Computed values

Q: What does r²SCAN+rVV10 give for monoclinic Rb3Mn2S4 (space group C2/c)?
A: The resistivity–mean free path product along the worst axis is 310 ×10⁻¹⁶ Ω m².

Task: estimate the r²SCAN result for tetragonal V2Rh3In (space group P4/mmm).
Answer: resistivity–mean free path product along the worst axis 19.5 ×10⁻¹⁶ Ω m²

Q: What does r²SCAN give for orthorhombic Zr3FeB7 (space group Cmcm)?
A: The resistivity–mean free path product along the worst axis is 32.1 ×10⁻¹⁶ Ω m².

Q: What does r²SCAN give for monoclinic Ba3CuSn3 (space group C2/m)?
A: The resistivity–mean free path product along the worst axis is 212 ×10⁻¹⁶ Ω m².

Task: estimate the r²SCAN+rVV10 result for tetragonal BiSc3Te2 (space group I4/mmm).
Answer: resistivity–mean free path product along the worst axis 15.1 ×10⁻¹⁶ Ω m²

Task: estimate the r²SCAN result for Fe3Pt5 (space group Cmmm).
Answer: resistivity–mean free path product along the worst axis 23.3 ×10⁻¹⁶ Ω m²

Task: estimate the r²SCAN result for orthorhombic Pd2RuTe2 (space group Ibam).
Answer: resistivity–mean free path product along the worst axis 30.6 ×10⁻¹⁶ Ω m²

Task: estimate the r²SCAN+rVV10 result for Ni5SnTe2 (space group I4/mmm).
Answer: resistivity–mean free path product along the worst axis 172 ×10⁻¹⁶ Ω m²

Task: estimate the r²SCAN result for HfTi2Ni2Pd2As4 (space group Pm).
Answer: resistivity–mean free path product along the worst axis 161 ×10⁻¹⁶ Ω m²

Q: What does r²SCAN give for monoclinic CoAuSe4 (space group P2/m)?
A: The resistivity–mean free path product along the worst axis is 795 ×10⁻¹⁶ Ω m².

Q: What does r²SCAN give for tetragonal SrMgAuSn2 (space group I-4m2)?
A: The resistivity–mean free path product along the worst axis is 28.0 ×10⁻¹⁶ Ω m².

Task: estimate the r²SCAN result for monoclinic Na3Mn2CrSe6 (space group C2/m).
Answer: resistivity–mean free path product along the worst axis 93.6 ×10⁻¹⁶ Ω m² and transport spin polarization 100 %

Task: estimate the r²SCAN result for orthorhombic Ni3RuSi2 (space group Pmc21).
Answer: resistivity–mean free path product along the worst axis 37.6 ×10⁻¹⁶ Ω m²

Task: estimate the r²SCAN result for rhombohedral LaCu2Ga (space group R-3m).
Answer: resistivity–mean free path product along the worst axis 17.4 ×10⁻¹⁶ Ω m²

Q: What does r²SCAN give for hexagonal Sc4SiN2S (space group P-6m2)?
A: The resistivity–mean free path product along the worst axis is 269 ×10⁻¹⁶ Ω m².

Q: What does r²SCAN give for hexagonal Hf3Zr3NiBi2 (space group P-62m)?
A: The resistivity–mean free path product along the worst axis is 93.8 ×10⁻¹⁶ Ω m².